According to r2SCAN, from the Fermi surface, LaRh6Ge3Si (space group P-6m2) has an average unscreened plasma frequency of 3.21 eV.

According to r2SCAN meta-GGA, V8N (space group P42/mnm, no. 136) has a bulk modulus K of 214 GPa.

According to G0W0 with spin-orbit coupling, LiBiS2 (space group R-3m, no. 166) has a calculated band-gap energy of 1.4 eV.

According to HSEsol, HgCd7Al8Sb8Te8 (space group P1, no. 1) has an E_f of -0.4 eV/atom.

According to r2SCAN+rVV10, Ag2CuSnS4 (space group I-42m, no. 121) has an average volume per atom of 22 Å³/atom.

At the RPA, on RPBE's structures level, a ZrTi2Ge(010) slab (space group Cmcm, no. 63) shows an E_ads^RPA(CO) of -1.31 eV.

At the HSEsol level, Ag7CuMg16Ga8Te32 (space group I-42m) shows a calculated band-gap energy of 2.1 eV.

According to r2SCAN+rVV10, an AgCd2InSe4(001) slab (space group I-42m, no. 121) has a surface energy γ of 0.5 J/m².